DFT results

We ran hybrid DFT (HSE06) on BaTa2O6 (space group #162) and found that its calculated band gap is 5.9 eV. In the lab, BaTa2O6 (orthorhombic) shows a band gap of 4.1 eV.
When a Zn3SSeTe(1 0 0) slab (space group #44) (8.1 Å film) is calculated with HSEsol, the calculated band gap is 2.4 eV.
We ran hybrid DFT (HSE06) on the (100) surface of RuNiCuAl2 (space group I4mm) (7.4 Å film) and found that its calculated band gap is 0.0 eV.
When Mo2WVSe5Te3 (space group Pm) is calculated with r2SCAN+D3(BJ), the calculated band gap is 0.0 eV.